Simulation summary

| Compound | Symmetry | System | Functional | γ_surf [J m-2] |
|---|---|---|---|---|
| (11-20)-oriented B₂NP surface | R3m, no. 160 | t_film = 8.7 Å | PET-OMat-S (machine-learned potential) | 0.4 |
| (10-10)-oriented TaMo₃N₄ surface | P-3m1, no. 164 | t_film = 9.9 Å | r²SCAN | 2.2 |